First-principles data

compound & space group & functional & bulk modulus B [GPa] \\
\hline
SnMnPd$_{2}$ & Fm-3m, #225 & r²SCAN & 141 \\
Mo$_{2}$FeAgO$_{8}$ & P2/c, #13 & r2SCAN+U & 115 \\